Computed values

Calculations on germanium replacing antimony (Ge(Sb)) in In4PAsSb2 (space group P-4m2) (1/8 substitution) with hybrid DFT (HSE06) yield an energy of substitution of 1.09 eV.
With DFT-LDA, we obtain for lithium replacing silicon (Li(Si)) in B20 ruthenium monosilicide (1/16 substitution) (remark: doubtful: it includes the strain energy of another functional's geometry) an energy of substitution of 1.53 eV.
Calculations on iodine replacing selenium (I(Se)) (next to 6 Ge) in Sn2Ge5Se2Te5 (space group Cm) (1/6 substitution) with DFT (PBEsol) yield an energy of substitution of 0.53 eV.
With MACE-MPA-0 (machine-learned potential), we obtain for Ge substituting for Ga (site 1 of 2) in Fe2GaAl (space group Pm-3m) (1 in 8) an energy of substitution of -0.02 eV.
With hybrid DFT (HSE06), we obtain for tellurium replacing sulfur (Te(S)) (next to 2 Ca and 4 Ge) in Ca3GeS4 (space group Pmm2) (1/16 substitution) (remark: doubtful: it includes the strain energy of another functional's geometry) an energy of substitution of 0.77 eV.
With PET-OMAD-S (machine-learned potential), we obtain for C substituting for B in Ta5GaB2 (space group Fmmm) (1 in 8) an energy of substitution of 0.90 eV.
With rev-vdW-DF2, we obtain for aluminum replacing germanium (Al(Ge)) (5-fold site) in ZrNi2Ge2 (space group P4/nmm) (1/16 substitution) (remark: doubtful: it includes the strain energy of another functional's geometry) an energy of substitution of 0.25 eV.
With DFT (PBEsol), we obtain for silicon replacing germanium (Si(Ge)) in PtHfGe (space group Pnma) (1/8 substitution) an energy of substitution of -0.65 eV.
Calculations on selenium replacing chlorine (Se(Cl)) (site 2 of 3) in MoSCl3 (space group P-1) (1/24 substitution) with MACE-MPA-0+D3(BJ) (machine-learned potential) yield an energy of substitution of 1.19 eV.
Calculations on carbon replacing nitrogen (C(N)) (site 1 of 5) in Al5InN5As (space group P3m1) (1/15 substitution) with hybrid DFT (HSE06) (remark: doubtful) yield an energy of substitution of 1.89 eV.
Calculations on Ag substituting for Rh in Hf3FeRh2 (space group P4/mmm) (1 in 8) with DFT (PBEsol) yield an energy of substitution of 1.96 eV.
With hybrid DFT (HSE06), we obtain for Hf substituting for Sc in ScRhCu4 (space group F-43m) (1 in 4) an energy of substitution of 0.16 eV.
With DFT (PBEsol), we obtain for hafnium replacing ruthenium (Hf(Ru)) in B2 RuTi (1/16 substitution) an energy of substitution of 2.64 eV.
With DFT (r2SCAN), we obtain for iron replacing gold (Fe(Au)) in AuNi4S8 (space group F-43m) (1/4 substitution) an energy of substitution of -1.05 eV.
With PET-MAD-S 1.6 (machine-learned potential), we obtain for potassium replacing lanthanum (K(La)) (next to 2 S, 1 Sn and 3 Te) in Sn2La6Te3S (space group P-1) (1/18 substitution) an energy of substitution of 0.92 eV.
Calculations on tantalum replacing niobium (Ta(Nb)) (site 2 of 2) in beta-bismuth niobate (1/4 substitution) with DFT (r2SCAN) yield an energy of substitution of -0.68 eV.